Simulation summary

r2SCAN+rVV10 run on TlPuS₂ (space group P6₃/mmc, hexagonal) finished: hull distance = 0.0 meV atom⁻¹, cohesive energy = 4.57 eV per atom, density = 7.90 g/cm3, spin-orbit-corrected formation energy per atom = -1.460 eV per atom
r2SCAN+rVV10 run on C₁₂H₁₂ClNO₂S₃ (space group P1̄, triclinic) finished: effective mass of electrons = 4.20 m_e
r2SCAN+U run on Li₂Cr₃WO₈ (space group Cc, monoclinic) finished: mean combined spin moment of each W atom and the polarization it induces = 1 Bohr magnetons
r²SCAN run on La₃Y₄S₈ (space group C2/m, monoclinic) finished: R at λ = 450 nm = 8 %, R at λ = 550 nm = 12 %, R at λ = 633 nm = 31 %, R at λ = 650 nm = 37 %
r²SCAN run on BaGe₇N₁₀ (space group Pc, monoclinic) finished: electron occupation of the 5p subshell per barium atom = 6.0, occupied Ba 5p band center relative to the valence band maximum = -11.81 eV, electron occupation of the 4s subshell per germanium atom = 0.8, occupied Ge 4s band center relative to the valence band maximum = -9.91 eV, electron occupation of the 4p subshell per germanium atom = 1.2, occupied Ge 4p band center relative to the valence band maximum = -4.41 eV
r²SCAN run on AgZn₄Al (space group F4̄3m, cubic) finished: average Bader volume of Ag = 18.8 Å^3, average Bader volume of Zn = 14.3 Å^3, average Bader volume of Al = 14.9 Å^3
r2SCAN+rVV10 run on Cs₃LaBi₂S₆ (space group C2/m, monoclinic) finished: mean Bader effective charge QB of Cs = 0.79 e, mean Bader effective charge QB of La = 1.92 e, mean Bader effective charge QB of Bi = 1.38 e, mean Bader effective charge QB of S = -1.17 e
HSE06 run on KNa₂NiO₂ (space group P2₁/c, monoclinic) finished: calculated lowest direct bandgap = 3.30 eV
r2SCAN+rVV10 run on Ba2ZnThTe5 (space group Cmc21) finished: hull distance = 3 meV atom⁻¹, cohesive energy = 4.32 eV per atom, density = 6.22 g/cm3, spin-orbit-corrected formation energy per atom = -1.538 eV per atom
r²SCAN run on WPd2Au (space group R-3m) finished: heat of formation = 0.0 eV per atom
r2SCAN+rVV10 run on Sr3Ag2Bi4 (space group C2/m) finished: ħω_p = 1.52 eV, root mean square (RMS) electron velocity on the Fermi surface = 5.37 ×10⁵ m/s, λ × ρ0 = 126 ×10⁻¹⁶ Ω m², minimum plasma energy ħω_p = 0.53 eV, maximum plasma frequency = 2.28 eV, resistivity–mean free path product along the best axis = 59.7 ×10⁻¹⁶ Ω m²
r2SCAN+rVV10 run on FrRbS₂ (space group Imm2, orthorhombic) finished: hull distance = 30 meV atom⁻¹, density = 3.82 g/cm3, spin-orbit-corrected formation energy per atom = -1.064 eV per atom
r²SCAN run on Ag₄MnSe₄ (space group I4̄2m, tetragonal) finished: density of electronic states at εF = 0.21 per eV per atom
r²SCAN run on Ta2WRu (space group Fm-3m) finished: electronic density of states N(EF) with SO coupling = 0.22 per eV per atom, atomisation energy per atom including spin-orbit effects = 7.50 eV per atom
r²SCAN run on ordered Ba₁.₅Sr₀.₅Ge (space group Ibam, orthorhombic) finished: stiffness matrix element C11 = 25.6 GPa, stiffness matrix element C12 = 16.4 GPa, stiffness matrix element C13 = 6.3 GPa, stiffness matrix element C22 = 49.6 GPa, stiffness matrix element C23 = 17.6 GPa, stiffness matrix element C33 = 36.2 GPa
r²SCAN run on K₂TlScF₆ (space group R3̄, rhombohedral) finished: calculated minimum direct band gap with spin-orbit coupling = 5.01 eV